Within DD-r²SCANH with spin-orbit coupling, CsAu2PS4 (space group I222) is found to have a calculated electronic band gap of 3.13 eV.